[PBE0-D3(BJ)/SMD//B3LYP-D4] reaction of H2O2 with Sc(OH)2(H2O)–OSc(OH)2(H2O) (model compound for Sc2O3) in water that cleaves the Sc–O linkage but not the reagent's O–O bond, 3 further explicit waters, etchant at 1 mol/L, a path on which the metal first binds the new group (remark: this method missed its lab check; includes the metal's uptake of water; the metal may hold too few waters; forms with a further bridge, which can be much lower, were left out): Gibbs energy of the product complex relative to the separated reactants (25 °C) = -42.0 kJ/mol
[HSE06 on r2SCAN+rVV10 geometries] B3-type GaN with Sc at 50% cation-site occupancy, stress-free, one quasi-random Ga24Sc24N48 cell (remark: not checked against measurements): energy relative to the wurtzite phase = 100.0 meV per formula unit
[B2GP-PLYP-D3(BJ)//ωB97X-D3(BJ)] gaseous GeFBr3, name: tribromofluorogermane (remark: not checked against measurements): adiabatic ionization energy = 10.62 eV, vertical electron affinity = 0.96 eV, adiabatic electron affinity = 2.14 eV, anion vertical detachment energy = 3.37 eV
[rev-vdW-DF2] Al(CH3)Cp adsorbed on Al/Ir-terminated IrAl(110): net Bader charge on the adsorbate = 0.31 e, work function change on adsorption (one adsorbate per 1.02 nm²) = -0.84 eV, highest harmonic wavenumber of the adsorbate = 3071 cm-1
[harmonic transition-state theory on optB88-vdW//rev-vdW-DF2] the reaction MoO(OH)Cl2* → MoOCl2* + OH* on Si-terminated hexagonal MoSi2(10-11) (remark: the same calculation in rev-vdW-DF2 missed its lab check on barriers): log10 of the forward rate constant in s⁻¹ (200 °C) = 9.6, log10 of the forward rate constant in s⁻¹ (300 °C) = 10.1, log10 of the forward rate constant in s⁻¹ (400 °C) = 10.6, log10 of the backward rate constant in s⁻¹ (300 °C, per site at unit coverages) = 2.6
[transition-state theory on optB88-vdW//r2SCAN+rVV10] W (110), bare, MoCl5 adsorbed on a full inhibitor layer of iodoethane (bound by EtI → C2H4* + I* + ½ H2; 2.7 per nm²), less one molecule per cell,, 1.48 nm² cell (remark: not checked against measurements; the inhibitors move aside, over an unknown barrier; the reference layer relaxed to a lower form; with estimated vibrations): Arrhenius activation energy of molecular desorption (400 °C) = 5.34 eV, log10 of the rate constant of molecular desorption in s⁻¹ (250 °C) = -32.8, log10 of the rate constant of molecular desorption in s⁻¹ (400 °C) = -21.3, log10 of the rate constant of molecular desorption in s⁻¹ (550 °C) = -14.1
[r2SCAN meta-GGA] CuAl [C2/m], Cu–vacancy pair on the Al sublattice, cell with β = 125° (remark: this method missed its lab check on diffusion in compounds; its lowest form is Cu vacancy plus 2 × Cu on Al's site): effective formation energy (stoichiometric crystal at 300 °C) = 1.35 eV
[r2SCAN+rVV10] O-doped wurtzite Al0.75Sc0.25N with O on 6.25% of anion sites and charge-compensating vacancies on 2.08% of cation sites, (0001) film at +2% biaxial strain, one quasi-random Al35Sc12N45O3 cell: mean Bader charge of Al = 2.50 e, mean Bader charge of Sc = 1.91 e, mean Bader charge of N = -2.34 e, mean Bader charge of O = -1.60 e
[RPBE//r2SCAN+rVV10] bare Mo(110), reaction triazole → C2H3N3* (with its ring open; triazole = 1,2,4-triazole), 1.12 nm² cell (remark: not checked against measurements): reaction energy (from the separated reactants to the adsorbed products, with the surface annealed) = -2.60 eV
[rev-vdW-DF2] otherwise hydrogen-terminated Ge(110) surface, band of the Ge-H stretch of GeH bonded to three Ge (one mode per cell) at the reacting site before the step SiH2Cl2(g) → SiHCl2* + H* (at two bonded surface atoms (bare Ge and bare Ge)), 1.4 nm² cell: harmonic wavenumber = 1924 cm-1
[ωB97M-V//r2SCAN+rVV10] OH on the fluorinated (001) surface of monoclinic HfO2 carrying 7.6 bridging F atoms per nm², coverage 0.95 per nm², intact (remark: not checked against measurements; one of several forms of this termination; the surface is metastable, as it has a lower form): adsorption energy (negative if bound) = -1.08 eV
[r2SCAN-D4//rev-vdW-DF2] sublimation Al2(C7H17N2)2H4(s) → Al2(C7H17N2)2H4(g) (C7H17N2 has SMILES CN(C)CC(C)(C)C[NH-]), molecular crystal, space group P21/c, 2 formula units per primitive cell, hypothetical packing copied from the Ga analogue (remark: the same calculation in rev-vdW-DF2 missed its lab check on differences between like compounds): static sublimation energy (no vibrations) = 80.2 kJ/mol, sublimation enthalpy at 298 K (estimated as the static energy minus 2RT) = 75.2 kJ/mol, D4 dispersion part of the static sublimation energy = 77.4 kJ/mol
[r2SCAN+rVV10] BCl3 on clean β-Ga2O3(010), coverage 0.73 per nm², reacted: split into BCl2 (on Ga and O) and Cl (on Ga), 1 B-Cl bond opened (remark: not checked against measurements; the surface is metastable, as it has a lower form; other products may be lower): reactive adsorption energy from the gas (negative if exothermic) = -4.15 eV
[ωB97M-V/SMD//B3LYP-D4] aqueous cleavage of the Si-O bond of SiF2-O in the ring SiF2O(SiH2O)3 (a cluster model of SiO2) by water, 3 further explicit waters, in pure water, associative path (remark: this method missed its lab check): electronic energy of the reactant complex relative to the separated reactants = -34.3 kJ/mol, electronic energy of the first transition state relative to the separated reactants (Si-O forms) = -23.8 kJ/mol, electronic energy of the first intermediate relative to the separated reactants (adduct) = -37.9 kJ/mol, electronic energy of the second transition state relative to the separated reactants (H transfer) = -32.1 kJ/mol, electronic energy of the second intermediate relative to the separated reactants (adduct) = -44.5 kJ/mol, electronic energy of the third transition state relative to the separated reactants (Si-O breaks and H transfer) = -6.4 kJ/mol
[r2SCAN meta-GGA] H interstitial near the amorphous HfO2/amorphous Al2O3 interface, 1.4 Å into the amorphous Al2O3 from interface 2, bonded to 1 O at charge +1, bonded to 2 Hf at charge -1, Fermi level at the VBM of amorphous HfO2, against H2 molecules (remark: one site in one model; the H stays a proton, with its electrons on the stack's own atoms; not checked against measurements): formation energy (charge 0) = 1.89 eV
[r2SCAN meta-GGA] asymmetric 48.2° grain boundary (5 -7 1)/(-1 -1 1) (Σ15) in fluorite CoSi2: excess volume per area = 0.05 Å, shortest Si-Si distance = 2.31 Å, shortest Si-Co distance = 2.17 Å, shortest Co-Co distance = 2.63 Å